Simulation summary

DFT-PBE run on YLuO3 (space group No. 155), biaxially strained by +1% in the (11-20) plane finished: calculated energy band gap = 4.30 eV